First-principles data

At the HSE06 level, the (001) surface of Sn4OF6 (P212121) (8.0 Å film) shows a theoretical smallest direct gap of 4.772 eV.

According to r2SCAN, ZrTiGe (zirconium titanium germanide) (I4/mmm, no. 139) has a cell length a of 3.812 angstrom and a c lattice constant of 14.94 angstrom.

According to HSE06, Sb substituting for Sn in Mg3CdSn2O8 (C2/m) (1 in 4) (remark: doubtful: it includes the strain energy of another functional's geometry) has a ΔE_sub of 2.25 eV.

At the r2SCAN+D3(BJ) level, Te substituting for I in RbAgI2 (I-4m2) (1 in 18) shows a theoretical largest Eg near the Fermi energy of 1.932 eV and a theoretical energy gap between occupied and unoccupied states of 0.549 eV.

According to r2SCAN, a slab cut parallel to the (001) plane of CrAl2 intermetallic (thickness ≈ 12 Å) has a density of states within about 0.2 eV of the Fermi energy of 0.439 states/eV per atom, a spin polarisation of the electronic states near the Fermi level of 1.85 % and a maximum spin magnetic moment on a single atom of 3.558 μB.

At the r2SCANh level, In substituting for Hf (site 1 of 3) in Hf3SnO8 (P2) (1 in 6) shows a theoretical largest Eg near the Fermi energy of 4.700 eV, a theoretical energy gap between occupied and unoccupied states of 0.000 eV, a total spin magnetic moment of the cell of 1 μB and a maximum spin magnetic moment on a single atom of 0.204 μB.

According to SevenNet-l3i5 (machine-learned potential), Na4MgSiGeSe6 (P1) has a mean atomic volume of 24.8 Å3/atom.

At the MS-B86bl level, a neutral missing lanthanum atom (20-fold site) in Mg2La3Al7 intermetallic (R-3m, no. 166) (pure-element reservoirs, 48-atom supercell) (remark: doubtful: it includes the strain energy of another functional's geometry) shows a formation enthalpy of 2.14 eV.

At the vdW-DF-cx level, a neutral Al-on-Ta antisite in TaIrCoAl (P4mm) (32-atom cell, from the pure elements) (remark: doubtful: it includes the strain energy of another functional's geometry) shows a formation enthalpy of 0.13 eV.

According to WC, TaCo3Al2 (P4/mmm) has a density of states within about 0.4 eV of the Fermi energy of 0.576 states/eV per atom.

At the PBEsol level, CuBO2(110) (I-42d, no. 122) (film 9.1 angstroms in thickness) shows an electron affinity of 3.76 eV.

At the r2SCAN+D3(BJ) level, a 2D slab of SrHI (P4/nmm, no. 129) (1-layer-thick film) shows a theoretical energy gap of 4.47 eV.

According to r2SCAN, PrAlH6 (praseodymium aluminum hydride) (R-3m, no. 166) has a magnetic moment of 0.25 μB/atom.

At the PBEsol+SOC level, Cu2Np2RbCsS6 (Amm2, no. 38) shows a magnetic moment of 0.44 μB/atom.

According to HSE06, cubic BiRb3(110) (film 15.8 angstroms in thickness) has a theoretical energy gap of 0.29 eV.

According to HISS+SOC, a slab cut parallel to the (100) plane of ScZrIn intermetallic (thickness ~8 Å, Tl replacing the outermost In atoms) has a theoretical energy gap of 0.00 eV.